formula, symmetry, system, theory, remark, result
clean (101̄0) facet of AlN, -, "ordered monolayer of the carboxylic acid C7HF5O2 (R-COOH → RCOO* + H*, R = pentafluorophenyl, H* on a surface anion), packing density 4.32 molecules/nm², 2 per supercell", r2SCAN+rVV10 on rev-vdW-DF2 geometries, this kind of calculation missed its lab check; such changes were mostly too negative, "change in work function on coating (the step in the vacuum level, with no band bending) 0.37 eV"
pristine (001) facet of monoclinic-phase ZrO₂, -, "ordered monolayer of the amine C6H7N (R-NH2 → RNH2*, R = phenyl)", r2SCAN+rVV10 on rev-vdW-DF2 geometries, "this kind of calculation missed its lab check; at one density or more, includes a rearrangement of the surface", packing density with the lowest energy per molecule (out of 2.48 and 3.73) 2.48 molecules/nm²
formation of Ni* and cyclo[CCHCHCHCH]* from Ni(cyclo[CCHCHCHCH])* on the Ni₂Al₃(101̄1) surface terminated by Al atoms, -, -, harmonic transition-state theory on r2SCAN+rVV10//rev-vdW-DF2, the same calculation in rev-vdW-DF2 missed its lab check on barriers; the saddle is mainly another motion than the bond's breaking, "log10 of the forward rate constant in s⁻¹ (200 °C) -4.6; log10 of the forward rate constant in s⁻¹ (300 °C) -1.5; log10 of the forward rate constant in s⁻¹ (400 °C) 0.8; log10 of the backward rate constant in s⁻¹ (300 °C, per site at unit coverages) 5.2"
monoclinic HfO₂, -, "(Lu_Hf + V_O) complex, most favourable atomic arrangement for each defect charge", HSE06, not checked against measurements, relaxation volume (charge 0) 2.6 Å³
bixbyite In2O3, Ia-3, "B on In's site, C2-symmetric In site, charge +3, 1 unpaired electron, B relaxed off the site, no free-carrier scattering, 1e20 defects/cm³", r2SCAN + T-matrix and Boltzmann transport, this method missed its lab check on dopants that give free carriers; the defect's scattering is probably a little low; leaves out scattering by the defect's spin or reorientation, mean phonon-defect scattering rate from the force-constant change alone (0.5 THz) 0.15 ns⁻¹; mean phonon-defect scattering rate from the force-constant change alone (1 THz) 2.7 ns⁻¹; mean phonon-defect scattering rate from the force-constant change alone (1.5 THz) 18 ns⁻¹; mean phonon-defect scattering rate from the force-constant change alone (2 THz) 71 ns⁻¹; mean phonon-defect scattering rate from the force-constant change alone (3 THz) 150 ns⁻¹; mean phonon-defect scattering rate from the force-constant change alone (4 THz) 130 ns⁻¹
OH-terminated α-cristobalite SiO₂(101) with 4.9 single Si-OH groups per nm², -, "loss peak (mostly the O-H stretch of OH bonded to Hf; the higher in wavenumber of 2 such) in the infrared difference spectrum (after less before, reacting groups only, field normal to the surface, 20 cm-1 line width) of the step Hf-O-H* + SiMe3(NMe2) → Hf-O-SiMe3* + HNMe2 (earlier: HfCl4 binds at O-H and loses Cl as HCl, then H2O replaces the grafted group's Cl with OH, releasing HCl (three times)), computational cell 1.6 nm² in area", r2SCAN+rVV10, such values missed their lab check in r2SCAN+rVV10; the product may have lower forms, harmonic wavenumber 3928 cm-1
Hf(N(CH3)2)3Cp adsorbed on Si-terminated HfSi(210) (axes b < c < a), -, -, rev-vdW-DF2, -, zero-point energy change on adsorption 0.04 eV; net Bader charge on the adsorbate -0.11 e; work function change on adsorption (one adsorbate per 2.14 nm²) -0.80 eV; highest harmonic wavenumber of the adsorbate 3150 cm-1
prereaction complex for gas-phase formation of Al(CH₃CH₂O)(CH₃)₂ and HCl from Al(CH₃)₂Cl and CH₃CH₂OH by protonolysis, -, in the singlet electronic state, ωB97X-D3(BJ), -, entropy at 298 K and 1 bar relative to the separated reactants -165.9 J/(mol K); total Hirshfeld charge on the first reactant's atoms -0.30 e
"aqueous Si(OH)₃-OSi(OH)F₂ + HF₂⁻ reaction (Si–O cleavage, SiO₂ cluster model)", -, "3 additional explicit H₂O, etchant at 1 mol L⁻¹, associative reaction path", ωB97M-V/SMD//B3LYP-D4, this method missed its lab check, "Gibbs energy barrier at 25 °C (largest rise from the reactants or any minimum reached first) 34.2 kJ/mol; log10 of the Eyring rate per bond in s⁻¹ (25 °C, 1 mol/L of etchant) 6.8"
β-Si₃N₄(0001) with 4.0 HF/nm² adsorbed on a surface initially bearing 6.0 F/nm² and 6.0 NH/nm², -, "removal of one surface atom as NH3(g), periodic surface cell, 1.50 nm² in area", HSE06//r2SCAN+rVV10, "not checked against measurements; a rebuilt layer, which a real surface needn't reach; an upper bound", "removal energy (at the easiest site found, with any ligands taken from the surface) 0.77 eV"
bixbyite Sc₂O₃, -, "O-vacancy-assisted migration of O-site F, path: the lowest for long-range travel, charge +3", HSE06, the pair may not be bound; a rival form or path lies close; not checked against measurements, migration volume (positive if pressure raises the barrier) 3.7 Å³; slope of the migration barrier with tensile biaxial strain in the (001) plane (minimum over orientations) -87 meV/%; slope of the migration barrier with tensile biaxial strain in the (001) plane (maximum over orientations) -20 meV/%; slope of the migration barrier with tensile strain under uniaxial stress along [110] (minimum over orientations) -54 meV/%; slope of the migration barrier with tensile strain under uniaxial stress along [110] (maximum over orientations) 19 meV/%
a-InGaZnO₄ model prepared by cooling at 3 K/ps, -, "Zn atom (bonded to 5 O; 3.99 Å from the defect) at an O vacancy (charge +2; the missing O was bonded to 2 Ga and 2 Zn; nearest metals Ga at 2.1 Å, Zn at 2.2 Å, Zn at 2.3 Å, Ga at 2.4 Å and In at 3.4 Å)", r2SCAN, such values missed their lab check; a learned potential made the glass, quadrupole coupling C_Q of ⁶⁷Zn -21.6 MHz; field-gradient asymmetry η 0.17